First-principles data

Sc2AlInO6 [R3] was studied in PBE, where its mixing energy relative to ScInO3 and ScAlO3 in the R32 structure equals -5.434 meV per atom.